formula  space group  functional  Sommerfeld coefficient [mJ/(mol K²)]
Pd2CoTe2  Ibam  PBEsol with the coupling to phonons  4.84
BeMn3Nb2  R-3m  PBEsol with the coupling to phonons  21.88
Ru2Mn  Cmcm  PBEsol with the coupling to phonons  10.09
CrTiAs  P-62m  PBEsol with the coupling to phonons  5.04